Computed values

| crystal | symmetry | system | functional | remark | step binding energy (most stable step site vs. most stable terrace site, positive if the step is favored) [eV] | change in step line energy upon C segregation from the terrace to the step edge [meV/Å] | log₁₀ of the step/terrace Boltzmann population ratio per site at 25 °C (lowest-energy site of each, dilute limit) | log₁₀ of the step/terrace Boltzmann population ratio per site at 200 °C (lowest-energy site of each, dilute limit) | log₁₀ of the step/terrace Boltzmann population ratio per site at 400 °C (lowest-energy site of each, dilute limit) |
|---|---|---|---|---|---|---|---|---|---|
| W | Im-3m | adsorbed atomic C on the (110) surface, unreconstructed, with the step along [1-11], on the vicinal (5 4 -1) surface with terraces 11.6 Å wide, one C per 8.2 Å of step | RPBE on rescaled PBEsol geometries | the same calculation in r2SCAN+rVV10 missed its lab check | -0.23 | 28 | -3.9 | -2.4 | -1.7 |